DFT results

Crystal  Symmetry  System  Theory  Remark  Result
otherwise H-covered Si(111)  -  band of the symmetric Si-H stretch of SiH3 bonded to Si (one mode per cell) at the reacting site after the step SiH4(g) → SiH3* + H* (at two neighbouring top atoms (bare Si and bare Si)), 1.2 nm² cell  rev-vdW-DF2  the product may have lower forms  average bond length for the stretching mode 1.497 Å
a-Ga₂O₃  -  Ga atom (bonded to 5 O at 1.88 to 1.99 Å), no defects, quench #4  LAK on r2SCAN geometries  such values missed their lab check; a learned potential made the glass  quadrupole interaction constant C_Q of the ⁷¹Ga nucleus 14.8 MHz
SiBrCl₂* decomposition to SiCl₂* + Br* on the Si termination of C49-TiSi₂(021) in the a < c < b cell setting  -  -  optB88-vdW//rev-vdW-DF2  not checked against measurements  ΔE_rxn (species adsorbed separately) -0.60 eV
cubic yttrium oxide  -  Ga atom occupying an Y lattice site (Ga_Y), Wyckoff 8a site, 6-fold coordinated by O, mean neighbour distance 2.28 Å  DD-RSH-CAM  this charge state isn't settled  nearest-neighbour distance dNN of Ga (neighbour: O), charge +4 1.83 Å; gallium displacement from the lattice site in the +4 charge state 0.80 Å; nearest-neighbour distance dNN of Ga (neighbour: O), charge +3 1.86 Å; gallium displacement from the lattice site in the +3 charge state 0.53 Å; nearest-neighbour distance dNN of Ga (neighbour: O), charge +2 1.86 Å; gallium displacement from the lattice site in the +2 charge state 0.45 Å
amorphous Si₃N₄ with surface densities of 4.3 NH₂ and 4.3 NH per nm²  -  reaction [C2H3O2]* + WCl5 → Cl* + [C2H3O2]WCl4 at a full inhibitor layer of acetic acid (bound by AcOH + NH2* → C2H3O2* + NH3; 4.3 per nm²), cell footprint 1.16 nm², gas pressure set to 10 Pa  transition-state theory on HSE06-D3(BJ)//r2SCAN+rVV10  not checked against measurements; its edge-sharing tetrahedra may be unusually reactive; one patch of a glass that a learned potential made; the slab has a lower form; with estimated vibrations  Arrhenius parameter Ea for the rate constant from the adsorbed state at 400 °C 1.33 eV; log10 of the surface reaction rate constant relative to the adsorbed state, k in s⁻¹, T = 400 °C 3.2; log10 of the reactive sticking probability at 400 °C -7.1
cubic tungsten (W)  Im3̄m, cubic  yttrium on the tungsten sublattice at the γus configuration for (112) slip by 1/2[111̄]  r2SCAN  -  net atomic charge of Y from Bader analysis, site nearest the fault plane 1.33 e; distance between yttrium and its closest atom, for Y on the site nearest the fault plane 2.806 Å; Q_Bader(Y), far from the fault 1.28 e; Y nearest-neighbour distance far from the fault plane 2.81 Å; V_rel (far from the fault) 6.8 Å3
InGaZnO4  P2/m  Os on Ga's site, Ga and Zn ordered in rows, charge +2, spin 1/2, about Cs symmetry, nucleus: O with 1 Os at 1.98 Å and 3 In at 2.25 to 2.28 Å, 1.98 Å from the atom with the most spin  r2SCAN on HSE06 geometries  in a test radical the isotropic part was over 25% off the all-electron value  ¹⁷O isotropic hyperfine coupling constant -7.62 MHz; ¹⁷O axial hyperfine parameter b with A∥ = a + 2b -9.33 MHz
freestanding Hf₀.₅Zr₀.₅O₂ membrane with (100) faces and 6 cation layers, derived from the centrosymmetric Pbcn polymorph  -  4.9 x 5.7 x 5.2 Å reference cell for hkl, interleaved Hf and Zr planes, top and bottom surfaces each with 2 H₂O adsorbed per 30 Å² cell  one-shot HSE06 on r2SCAN+rVV10 orbitals and geometries  not checked against measurements; sensitive to the arrangement of H; the k-mesh can miss a band edge  mean IE of the two faces 8.28 eV; electron affinity χ (two-surface average) 1.74 eV; theoretical band gap (counting any surface states) 6.54 eV
aqueous [Mg(C5H7O2)(H2O)4]⁺  -  octahedral, singlet, ligand bound by 2 carbonyl O; ligand, in any protonation state: acetylacetonate  B3LYP-D4/C-PCM with no outer waters  -  r(O–H) for the most positive H 0.970 Å; zero-point vibrational energy (ZPVE) 546.9 kJ mol⁻¹; coordination number of Mg 6
hydroxylated monoclinic ZrO2(-111), with 4.5 bridging OH per nm²  -  inhibitor layer of acetylacetone (enol) (bound by Hacac + OH* → C5H7O2* + H2O), 1.33 nm² cell, 0.8 molecules per nm²  r2SCAN+rVV10  -  absolute energy of the slab's highest occupied level (vs. vacuum) -5.74 eV; LUMO energy of the slab relative to the vacuum level -2.17 eV
O adsorbed on clean Rh(100), coverage 7.0 nm⁻²  -  reaction H2O(g) → O(surface) + H2(g), 1.15 nm^2 surface supercell  rev-vdW-DF2//r2SCAN+rVV10  r2SCAN+rVV10 missed its lab check  mean reaction energy between zero coverage and this coverage 0.37 eV
wurtzite BeO  P63mc  Cu migration by the vacancy mechanism, path: the lowest for long-range travel within one plane, on Be's site, paired with a vacancy of Be, charge -2  PBEsol  a rival form or path lies close; not checked against measurements  migration volume (positive if pressure raises the barrier) -0.2 Å3
the reaction Al(CH3)2Cl* → Al(CH3)2* + Cl* on Al-terminated Al3Ti(110)  -  -  harmonic transition-state theory on rev-vdW-DF2  this method missed its lab check on barriers; only an estimate, as no saddle converged  300 °C reverse rate constant per site at unit coverages, log10(k/s⁻¹) 12.3; base-10 logarithm of the reactive sticking coefficient at 300 °C 0.0
amorphous HfO₂ with 6.7 F/nm²  -  reaction Hf(PMe3)2* + 4 F* → Hf vacancy + HfF4(PMe3)2(g) at a top Hf atom (originally bonded to 5 F and 1 O), 1.19 nm^2 surface supercell  RPBE//r2SCAN+rVV10  not checked against measurements; a state may be metastable; crowded by its periodic images; one patch of a glass that a learned potential made; the surface is metastable, as it has a lower form  etch product desorption energy 0.90 eV
c-boron nitride  -  As atom occupying a N lattice site (As_N), net charge +2 e  r2SCAN  rough, as its electronic state depends on the k-points  interatomic separation r(As-B) for the 3 B atoms closest to As 1.84 Å; distance between As and its 4th closest B neighbour 2.06 Å
polar orthorhombic (Pca21) ZrO2 with Ni on 6.25% of the cation sites and compensating vacancies on 3.12% of the O sites  -  stress-free, one quasi-random Zr30Ni2O62 cell, lowest unconstrained path found for polarization reversal in 32 formula units  r2SCAN+rVV10  not checked against measurements  ferroelectric switching barrier 17.2 meV per formula unit
β-silicon carbide  -  Zn atom occupying a C lattice site (Zn_C), 1×10²⁰ cm⁻³ defects in the +4 charge state, Zn displaced on relaxation into an interstitial–vacancy-like pair, without phonon–carrier scattering  HSE06 (partly with r2SCAN force constants) + T-matrix and Boltzmann transport  the same calculation in r2SCAN missed its lab check on dopants that give free carriers; the defect's scattering is probably a little low; may not be converged in the phonon mesh; from a small supercell, whose images affect the defect strongly  lattice thermal conductivity κL at 200 K 225 W/(m·K); lattice thermal conductivity κL at 400 K 141 W/(m·K); lattice thermal conductivity κL at 600 K 107 W/(m·K)
amorphous In-Ga-Zn oxide (In:Ga:Zn = 10:1:1)  -  O atom (of a hydroxyl; neighbours In at 2.23 Å (which has 6 O), In at 2.35 Å (6 O), In at 2.41 Å (6 O); H at 0.971 Å; 0.97 Å from the defect) at interstitial H (charge +1; as a hydroxyl; nearest metals In at 2.5 Å, In at 2.6 Å, In at 2.6 Å, In at 2.9 Å and In at 3.1 Å)  r2SCAN  not checked against measurements; a learned potential made the glass; without the cell's charged background, about 0.2 eV higher per unit of positive charge; with the core hole its sign may differ  O 1s BE shift (initial state only) vs. mean O BE of the defect-free film 0.71 eV; initial-state O 1s core-level shift (CLS) from the same atom's binding energy in the pristine structure 0.98 eV
hexagonal CaPd₂Al₃  P6/mmm, hexagonal  r2SCAN-optimized geometry  r2SCAN + Boltzmann transport with a constant mean free path  this method missed its lab check; the bands' parts of the mean Hall coefficient nearly cancel, so unequal scattering could change even its sign  apparent carrier concentration from the magnitude of the mean Hall coefficient at 295 K 6.62 ×10²² cm⁻³; 295 K Hall mobility per nm of MFP 0.540 cm² V⁻¹ s⁻¹
*SiSiSi → *Si₂ + *Si over Ir(211)  -  -  rev-vdW-DF2  not checked against measurements; an adsorbate's atoms are at most weakly bonded to each other  ΔE_rxn (species adsorbed separately) 0.50 eV
aqueous conversion of [La(C4H4O6)(H2O)7]⁺ (capped square antiprismatic, singlet, ligand bound by 2 carboxyl O, protonated at alcohol O ×2) to [La(C4H4O6)(H2O)6]⁺ (dodecahedral, singlet, ligand bound by 2 carboxyl O, protonated at alcohol O ×2)  -  balanced by liquid water; ligand, in any protonation state: L-tartrate  ωB97M-V/SMD//B3LYP-D4 with no outer waters  not checked against measurements  standard ΔG at 25 °C -5.5 kJ mol⁻¹
reaction Ru(dmbd)* → Ru(CH3C(CH)C(CH2)CH3)* + H* on Ru(10-11)  -  dmbd: 2,3-dimethylbutadiene  harmonic transition-state theory on rev-vdW-DF2  this method missed its lab check on barriers  log10 of the forward rate constant in s⁻¹ at 200 °C 9.0; log10 of the forward rate constant in s⁻¹ at 300 °C 9.7; log10 of the forward rate constant in s⁻¹ at 400 °C 10.2; 300 °C reverse rate constant per site at unit coverages, log10(k/s⁻¹) 5.3
near-interface Si dangling bond (back bonds: 2 Si, 1 O) in a ZrO₂/SiO₂/Si(001) stack  -  0.6 Å into the silicon from its upper (001) interface with SiO₂ (interface 1)  r2SCAN  one site in one model; the same calculation in HSE06 failed its lab check  defect level (+1/0) above EV of silicon 0.12 eV
Ca,Nb-codoped polar orthorhombic ZrO₂ (Pca2₁) with 3.12% Ca and 6.25% Nb on the cation sites  -  cell and ions relaxed to zero stress, single Zr₂₉Nb₂CaO₆₄ SQS cell  r2SCAN+rVV10  not checked against measurements  unit-cell parameter a 5.271 Å; lattice constant b 5.056 Å; c 5.083 Å